First-principles data

α-cristobalite SiO2(101) with 4.9 Q3 silanols (single Si-OH) per nm², reaction O-ZnMe* + H → O-Zn(CH2)* + H2 (hydrogen abstraction by a radical; following O-H* + ZnMe2 → O-ZnMe* + CH4; the grafted Zn is bonded to one O of the surface), in-plane supercell area 1.63 nm² by RPBE//r2SCAN+rVV10 (remark: not checked against measurements) -> adsorption energy before reaction, E(adsorbed) − E(separated) 0.09 eV, reaction energy with both reactants and products at infinite separation -0.10 eV, reaction energy to the adsorbed product state, referenced to the separated reactants, before desorption -0.07 eV, desorption energy E_des (gaseous product) -0.03 eV
monoclinic HfO2, vacancy-titanium pair (V_{O}–Ti_{Hf}), O site with Hf coordination number 3 and average bond distance 2.08 Å, supercell moment 0 μB for charge +2, 1 μB for charge +1 by HSE06 + one-dimensional multiphonon theory (remark: other routes probably dominate; such values missed their lab check badly, and real capture can be far faster) -> direct multiphonon electron capture cross-section at room temperature, charge state +2 1.2e-18 cm², direct multiphonon electron capture cross-section at 150 K, charge state +2 5e-19 cm², direct multiphonon electron capture cross-section at 450 K, charge state +2 5.1e-18 cm², nonradiative electron capture coefficient at room temperature, direct multiphonon emission, for a center initially in charge state +2 1.1e-11 cm³/s, Ea of the electron capture cross section around 300 K, defect initially in charge state +2 0.07 eV